Computed values

Q: What does DFT-r2SCAN give for monoclinic La3Co2Si3 (lanthanum cobalt silicide) [#11]?
A: The electronic DOS at the Fermi energy is 0.46 per eV per atom.

Q: What does r2SCAN+rVV10 shifted to the HSE06 gap give for rhombohedral CsGeI3?
A: The computed E_onset − E_g is 0.11 eV, the direct absorption onset at α = 10 μm⁻¹ is 2.00 eV, the direct absorption coefficient at 589 nm is 13 per μm and the ideal solar cell efficiency for a 0.5 μm thick absorber with direct absorption only is 29.3 %.